DFT results

Cd4Ga6O12S [No. 217] by DD-r²SCANH => theoretical electronic band gap 4.58 eV
In3AlAs2Sb2 [No. 156] by MGGAC => theoretical electronic band gap 0.61 eV
Zn5Ir6Al [No. 71], uniaxial [100] strain of -2% by vdW-DF => theoretical electronic band gap 0.00 eV
BiZnPTe [No. 166] by vdW-DF3-opt2 => theoretical electronic band gap 0.38 eV
LaTiNO2 [I212121], +1% biaxial strain in the (001) plane by r²SCAN => theoretical electronic band gap 1.64 eV
TaIr2Al3 [No. 123] by MS0 => theoretical electronic band gap 0.00 eV
NaGeSb [No. 186] by sX-LDA (remark: doubtful: the gap is so narrow that the bands may be crossed or inverted) => theoretical electronic band gap 0.08 eV
NbMnIn [P63/mmc] by PBEsol+DMFT => theoretical electronic band gap 0.00 eV
famatinite (Cu3SbS4), uniaxial strain ∥ [001]: +1%, transverse dimensions constant by PBEsol => theoretical electronic band gap 0.00 eV [experiment: unstrained Cu3SbS4 (famatinite, I-42m): band gap 0.74 eV (298 K)]
Mg3LiCu2 [No. 123], in the Mg3LiAg2 lattice by HSE06 => theoretical electronic band gap 0.00 eV
NbV2O6 [No. 136] by HSE06 => theoretical electronic band gap 0.00 eV
Y3ScGa4O12 [No. 6] by r²SCAN+D3(BJ) => theoretical electronic band gap 4.92 eV